Calculated properties

At the DFT (r2SCAN) level, BaZnGe (P6$_{3}$/mmc) ((0001) plane strained biaxially by +2.4%, remaining dimensions unchanged) shows a minimum optical phonon frequency ω$_{min}$ at the Γ point (imaginary modes negative) of 62.14 1/cm.
At the HSE12 level, CdSe (P4$_{2}$/mnm) (strained +1.2% in shear between [110] and [001]) (remark: without LO-TO splitting) shows a highest Γ-point phonon frequency of 192 1/cm.
According to DFT (r2SCAN), BaLaS$_{2}$ (C2/m) has a volume per atom of 29 Å3/atom.
At the DFT (LDA) level, CsIn2 (Imma) shows a volume per atom of 33 Å3/atom.